Computed values

Calculations on interstitial P in hexagonal La2O3 (P-3m1) (in the growth that favours it most) with r2SCAN with HSE06 band edges yield a defect formation energy ΔH_D,q (q = -2, E_F = E_V) of 11.82 eV and a defect formation energy ΔH_D,q (q = -3, E_F = E_V) of 14.51 eV.

With HSE06, we obtain for the (Vac_{O} + N_{O}) complex in IGZO (P2/m) (an ordered alloy) a binding energy of the complex (positive if bound) for E_F at midgap of 0.42 eV, a binding energy of the complex (positive if bound) for E_F at the CBM of 0.37 eV and a binding energy of the complex (positive if bound) for neutral defects of 1.01 eV.

With r2SCAN+rVV10 with HSE06 band edges, we obtain for the Mg_{Pr} defect in praseodymium oxybromide (P4/nmm) an unpaired electron count excluding 4f shells at charge +1 of 0.00, an unpaired electron count excluding 4f shells at charge 0 of 1 and an unpaired electron count excluding 4f shells at charge -1 of 0.00.

Calculations on Ba2IrCu (R3m) with r2SCAN+rVV10 yield a monolayer thickness excluding van der Waals radii of 3.96 Å, a layer strain upon isolation from the bulk of 0.6 %, a d_interlayer (bulk) of 8.35 Å and a shortest interlayer contact distance d_min of 4.98 Å.